Calculated properties

At the transition-state theory on optB88-vdW//r2SCAN+rVV10 level, tris(acetylacetonato)rhodium adsorbed on clean (0001) facet of Ru (A = 1.57 nm², P = 10 Pa) (remark: not checked against measurements; crowded by its periodic images; the adsorbed molecule has a nearly broken bond) shows a log10 of the equilibrium fractional coverage by the intact molecule, ignoring reactions (250 °C) of 0.0. At the transition-state theory on rev-vdW-DF2//r2SCAN+rVV10 level, bis(ethylcyclopentadienyl)ruthenium adsorbed on a full inhibitor layer of isopropanol (bound by iPrOH → C3H7O* + ½ H2; 3.4 per nm²), less one molecule per cell, on bare Cu(111) (1.48 nm² cell, gas at 10 Pa) (remark: not checked against measurements; with estimated vibrations) shows a log10 of the equilibrium fractional coverage by the intact molecule, ignoring reactions (250 °C) of -7.2.